{"compound": "amorphous InGaZnO4", "system": "O atom (bonded to 2 Ga and 1 Zn; 3.03 Å from the defect) at an O vacancy holding one H (charge -1; as H on metal; the missing O was bonded to 1 Ga and 2 Zn; nearest metals Ga at 1.8 Å, Zn at 2.1 Å, In at 2.5 Å, Zn at 3.0 Å and Zn at 3.4 Å)", "method": "HSE06 on r2SCAN geometries", "remark": "such values missed their lab check; a learned potential made the glass; metals trap two of the electrons, and in HSE06 such forms are almost never as stable as charge +1; includes a lasting rearrangement of the glass", "¹⁷O NMR quadrupolar coupling parameter C_Q [MHz]": 5.57}